DFT results

Q: What does DFT (r2SCAN) give for C₂TaTi (P-3m1)?
A: The atomic volume is 10.7 Å³ per atom.

Task: estimate the DFT (r2SCAN) result for a K-on-Sr substitution (K_Sr) in α-O₆SrTa₂ (1/4 substitution).
Answer: net spin magnetic moment per cell 1 Bohr magnetons and largest single-site spin moment (m_max) 0.531 Bohr magnetons

Task: estimate the DFT (PBEsol) result for a neutral vacancy on the Hf sublattice (V_Hf) (next to 4 Se and 2 Te) in a sheet of HfSeTe (27-atom host supercell).
Answer: N(E) within ~0.4 eV of EF 0.139 states/eV per atom

Task: estimate the DFT (r2SCAN) result for AlGa₆InSb₈ (Pm) (dopants close together).
Answer: binding energy Eb of the defect pair (negative for attraction) 0.002 eV